## HfZrMo4 (space group F-43m)
phonons alone in r2SCAN, at 300 K results
mean free path of electrons at 300 K in r2SCAN: 10.4 nm

## intermetallic Sc3MgIr2 (space group No. 123)
phonons alone in r2SCAN, at 300 K results
mean free path of electrons at 300 K in r2SCAN: 12.7 nm

## intermetallic CsAu2Sn2 (space group No. 12)
phonons alone in r2SCAN, at 300 K results
mean free path of electrons at 300 K in r2SCAN: 10.4 nm

## CrB4 (chromium boride) (space group No. 58)
phonons alone in r2SCAN, at 300 K results
mean free path of electrons at 300 K in r2SCAN: 32.6 nm

## intermetallic Lu3Ni6Al2 (space group No. 229)
phonons alone in r2SCAN, at 300 K results
mean free path of electrons at 300 K in r2SCAN: 7.5 nm

## intermetallic Zr2AgCd (space group No. 99)
phonons alone in r2SCAN, at 300 K results
mean free path of electrons at 300 K in r2SCAN: 8.5 nm

## ScTi2N2 (scandium titanium nitride) (space group No. 166)
phonons alone in r2SCAN, at 300 K results
mean free path of electrons at 300 K in r2SCAN: 5.1 nm

## intermetallic BaRhCd (space group No. 62)
phonons alone in r2SCAN, at 300 K results
mean free path of electrons at 300 K in r2SCAN: 7.0 nm